First-principles data

Mg4ZnGa2 [Cmcm] was studied in DFT-r2SCAN, where its Im ε_inter at ħω = 0.5 eV equals 153, its Im ε_inter at ħω = 0.75 eV equals 92, its Im ε_inter at ħω = 1 eV equals 71, its Im ε_inter at ħω = 1.25 eV equals 53, its Im ε_inter at ħω = 1.5 eV equals 41 and its Im ε_inter at ħω = 2 eV equals 28.
Rb3CeAc2S6 [C2/m] was studied in r2SCAN+rVV10, where its separation of the two highest valence bands in the VBM spin channel equals 2.03 eV and its energy offset to the valence-band maximum of the other spin channel equals 2.01 eV.
V2MnRh3 [Cmmm] was studied in DFT-r2SCAN, where its electron occupation of the 3d subshell per vanadium atom equals 3.8, its E_F-referenced center of mass of the occupied V 3d partial DOS equals -2.19 eV, its electron occupation of the 3d subshell per manganese atom equals 5.5, its E_F-referenced center of mass of the occupied Mn 3d partial DOS equals -2.82 eV, its electron occupation of the 4d subshell per rhodium atom equals 8.3 and its E_F-referenced center of mass of the occupied Rh 4d partial DOS equals -3.08 eV.
Tl3As2Br9 [Cm] was studied in r2SCAN+rVV10, where its electron band mass equals 0.36 mₑ.
Within DFT-r2SCAN, Ca3Y4S8 [C2/m] is found to have a rigidity modulus of 46.2 GPa, a Young modulus of 113 GPa, a ν of 0.22, a density ρ of 3.49 g/cm^3, a K of 68.5 GPa and a universal anisotropy of 0.52.
Within DFT-r2SCAN, Rb2RhO4 [C2/m] is found to have a Curie–Weiss temperature of -28 K.
Within DFT-HSE06, Nb4Pt5Ge5 [I-4] is found to have a calculated band-gap energy of 1.40 eV.
NbMnSi [P4/nmm] was studied in DFT-r2SCAN, where its reflectance at 450 nm equals 49 %, its reflectance at 550 nm equals 54 %, its reflectance at 633 nm equals 54 % and its reflectance at 650 nm equals 54 %.
Within DFT-r2SCAN, Ba5Sn3 [I4/mcm] is found to have an Im ε_inter at ħω = 0.5 eV of 6.4, an Im ε_inter at ħω = 0.75 eV of 9.6, an Im ε_inter at ħω = 1 eV of 12, an Im ε_inter at ħω = 1.25 eV of 11, an Im ε_inter at ħω = 1.5 eV of 14 and an Im ε_inter at ħω = 2 eV of 16.
Within r2SCAN+rVV10, Ra4AsBr4 [C2/m] is found to have an electric field gradient V_zz at As of -1.20 ×10²¹ V/m², an asymmetry parameter of the electric field gradient at As of 0.85, an absolute value of the nuclear quadrupole coupling constant of arsenic of 9.03 MHz and a highest ν_NQR(As) of 5.03 MHz.
Within r2SCAN+rVV10, La4SiAsS2 [P2/m] is found to have a heat of formation of -1.90 eV/atom.
NiV2O4(SeO3)2 [P-1] was studied in DFT-HSE06, where its calculated direct band gap equals 3.42 eV.